First-principles data

| Compound | Space group | System | Method | Work function Φ [eV] |
|---|---|---|---|---|
| BaPtSi | - | (001) surface slab, film thickness ~10 Å, plane indexed on the ordered lattice, Ga replacing the outermost Pt atoms | LDA | 3.32 |
| Sc2YN3(10-10) slab | P-3m1, trigonal | slab thickness = 11.3 Å | PBE | 3.62 |